First-principles data

An inhibitor layer of (diethylamino)trimethylsilane (bound by SiMe3(NEt2) + H* → SiC3H9* + C4H11N) on amorphous SiO2 surface with an OH density of 4.1 nm⁻² (surface cell area 1.45 nm², 0.7 molecules nm⁻²) was studied in r2SCAN+rVV10 (remark: one patch of a glass that a learned potential made; the slab has a lower form), where its fractional coverage based on van der Waals radii equals 0.20, its largest opening diameter equals 10.1 Å and its mean thickness of the molecular layer, from the surface to each molecule's top atom equals 2.7 Å.
Within r2SCAN+rVV10, an inhibitor layer of benzotriazole (bound by benzotriazole + OH* → C6H4N3* + H2O) on amorphous Al2O3 surface with an OH density of 7.2 nm⁻² (surface cell area 1.11 nm², 0.9 molecules nm⁻²) (remark: one patch of a glass that a learned potential made; the slab has a lower form) is found to have a fractional coverage based on van der Waals radii of 0.36, a largest opening diameter of 7.3 Å and a mean thickness of the molecular layer, from the surface to each molecule's top atom of 2.4 Å.
An inhibitor layer of trimethoxy(propyl)silane (bound by Si(nPr)(OMe)3 + H* → SiC5H13O2* + CH4O) on hydroxylated m-ZrO2(-111) slab carrying 4.5 bridging OH per nm² (surface cell area 1.33 nm², 0.8 molecules nm⁻²) was studied in r2SCAN+rVV10 (remark: sensitive to the site), where its fractional coverage based on van der Waals radii equals 0.33, its largest opening diameter equals 6.7 Å and its mean thickness of the molecular layer, from the surface to each molecule's top atom equals 4.1 Å.
An inhibitor layer of ethanethiol (bound by EtSH → C2H5S* + ½ H2) on bare TiN(100) slab (surface cell area 1.78 nm², 0.6 molecules nm⁻²) was studied in r2SCAN+rVV10, where its fractional coverage based on van der Waals radii equals 0.13, its largest opening diameter equals 12.5 Å and its mean thickness of the molecular layer, from the surface to each molecule's top atom equals 4.1 Å.
An inhibitor layer of bis(dimethylamino)dimethylsilane (bound by SiMe2(NMe2)2 + H* → SiC4H12N* + C2H7N) on disordered RuO2 on Ru(0001) with an OH density of 3.8 nm⁻² (ruthenium native-oxide model) (surface cell area 1.57 nm², 0.6 molecules nm⁻²) was studied in r2SCAN+rVV10 (remark: one patch of a glass that a learned potential made), where its fractional coverage based on van der Waals radii equals 0.27, its largest opening diameter equals 7.9 Å and its mean thickness of the molecular layer, from the surface to each molecule's top atom equals 3.3 Å.
A full inhibitor layer of butylphosphonic acid (bound by BuPO3H2 → PC4H10O3* + H*) on wurtzite CoO(0001) with 5.7 bridging OH per nm² (a model of cobalt's native oxide) (1.40 nm² cell, 2.8 molecules per nm²) was studied in r2SCAN+rVV10 (remark: some protons have moved), where its fractional coverage based on van der Waals radii equals 0.88, its largest opening diameter equals 1.6 Å and its mean thickness of the molecular layer, from the surface to each molecule's top atom equals 6.7 Å.
Within r2SCAN+rVV10, an inhibitor layer of octylphosphonic acid (bound by OctPO3H2 → PC8H18O3* + ½ H2) on bare W(110) surface (surface cell area 1.48 nm², 0.7 molecules nm⁻²) is found to have a fractional coverage based on van der Waals radii of 0.41, a largest opening diameter of 7.2 Å and a mean thickness of the molecular layer, from the surface to each molecule's top atom of 5.7 Å.